| Crystal | Symmetry | Case | Method | Remark | Result |
|---|---|---|---|---|---|
| Ti5Si3 | P63/mcm | Ar migration by the interstitial mechanism, in the slowest direction, within the (001) plane | r2SCAN + harmonic transition-state theory | not checked against measurements; one saddle of the network is mostly a move of host atoms, with an assumed prefactor | log₁₀ D (D in m²/s) at 100 °C -86.6; log₁₀ D (D in m²/s) at 400 °C -50.4; log₁₀ D (D in m²/s) at 800 °C -33.6; activation energy for diffusion from the Arrhenius slope at 400 °C 6.01 eV; log₁₀ of the diffusivity prefactor in m²/s at 400 °C -5.4 |
| 4H-SiC | P63mc | Pt on Si's site, 4H polytype, charge -2, spin 1, on the hexagonal site of Si, about C3v symmetry, nucleus: C with 4 Si at 1.87 to 1.91 Å, 4.8 Å from the atom with the most spin, mean of 3 alike | DD-PBE0 on HSE06 geometries | the ground state is unsure | isotropic ¹³C hyperfine coupling constant 2.41 MHz; dipolar part of the ¹³C hyperfine interaction, (A∥ − A_iso)/2 0.48 MHz; atomic spin population (Voronoi partitioning) 0.008 electrons |
| Hf(N(CH3)2)2CpN adsorbed on Hf/N-terminated HfN(100) | - | - | RPBE//rev-vdW-DF2 | the same calculation in rev-vdW-DF2 missed its lab check | reaction energy to form it from solid hafnium and gaseous CH4, NH3 and H2 8.61 eV |
| one Si atom on free-standing monolayer h-BN with a 21.8° tilt boundary of pentagons and heptagons, with B-B bonds | - | the relaxed defect's two sides differ, and one is called the upper | r2SCAN+rVV10 | bonds of the sheet break open; the atom probably desorbs more easily than it passes | zero-point correction to the barrier to pass through the sheet from where it lands (from above) 0.02 eV |
| baddeleyite-type HfO2 | - | Lu–Lu complex (Lu_Hf–Lu_Hf), charge -1, spin 1/2, about C1 symmetry, nucleus: Lu with 7 O at 2.16 to 2.29 Å, part of the defect, 2.23 Å from the atom with the most spin | PBEsol on HSE06 geometries | this charge is never the stable one | atomic spin population (Voronoi partitioning) 0.011 electrons |
| Ir(100) surface carrying 3.4 adsorbed chlorine atoms per nm², with no termination before adsorption | - | removal of one surface atom as Ir(g), surface unit cell of 1.18 nm² | r2SCAN+rVV10 | not checked against measurements; an upper bound | energy cost of removal at the easiest site found, with any ligands abstracted from the surface 7.64 eV |
| tetragonal SrTiO3 | I4/mcm | Cr-for-Ti substitution (Cr_Ti), net charge +2 e | DFT-r2SCAN | such values missed their lab check; metastable, as the same atoms form a lower defect | mean initial-state O 1s binding energy shift of 2 atoms at 1.7 Å from the defect centre, relative to the pristine crystal 1.65 eV; mean initial-state O 1s binding energy shift of 2 atoms at 1.8 Å from the defect centre, relative to the pristine crystal 1.11 eV; O 1s binding energy shift from the defect-free crystal in the initial-state approximation, for one atom 2.1 Å from the defect centre (lower value of 2 site types at this distance) 0.09 eV; O 1s BE(defective) − BE(pristine), initial state only, single atom, higher-valued of 2 kinds of site at 2.1 Å from the defect centre 0.15 eV; O 1s binding energy shift relative to defect-free bulk in the initial-state approximation (single atom 4.2 Å from the defect centre) 0.17 eV; O 1s binding energy shift relative to defect-free bulk in the initial-state approximation (single atom 4.3 Å from the defect centre) 0.16 eV |
| tetragonal GeO2 | - | Al–Ga complex (Al_Ge–Ga_Ge), charge -1, spin 1/2, about Cs symmetry, nucleus: O with 2 Ge at 1.86 to 1.88 Å and 1 Al at 1.88 Å, 2.6 Å from the atom with the most spin, mean of 2 alike | r2SCAN on HSE06 geometries | in a test radical the isotropic part was over 25% off the all-electron value | ¹⁷O A_iso -6.17 MHz; anisotropic ¹⁷O hyperfine coupling constant b (A∥ = a + 2b) -8.19 MHz |
| free-standing rutile (P42/mnm) SnO2(110) slab with 4 cation layers | - | 2×1 supercell, 2 × (O adsorbed as peroxide) per 43 Å² cell on each surface | r2SCAN+rVV10 | the same calculation in HSE06 missed its lab check; the k-mesh can miss a band edge | IP (bulk VBM, average of both sides) 8.54 eV |
| amorphous In-Zn oxide (In:Zn = 1:5) | - | Zn atom (bonded to 4 O; 2.51 Å from the defect) at two interstitial H from a split H2 (charge 0; as one H on metal and a hydroxyl; the metals nearest to either H are Zn at 1.6 Å, Zn at 2.4 Å, Zn at 2.5 Å, In at 2.6 Å and In at 2.7 Å) | LAK on r2SCAN geometries | such values missed their lab check; a learned potential made the glass; includes a lasting rearrangement of the glass | ⁶⁷Zn quadrupole coupling constant (C_Q) 11.4 MHz |
| extra Ni atom in fluorosilicate glass (SiOF) with 7% F | - | charge q = 0, average of all cells | DD-PBE0 on r2SCAN geometries | not checked against measurements; the glass is a bond-switching model; an electronic state is unsure | overall barrier to travel 10 Å from the most stable position 1.05 eV |
| reaction Rh(C2H4)2(Cp)* → Rh(C2H4)(Cp)* + C2H4* on Rh(111) precovered with 7.6 CO per nm² | - | 1.57 nm² surface supercell | rev-vdW-DF2 | this method missed its lab check on clean surfaces' barriers; any barrier to entering the layer is left out | energy of the activated complex relative to the reactant in the gas phase 0.10 eV |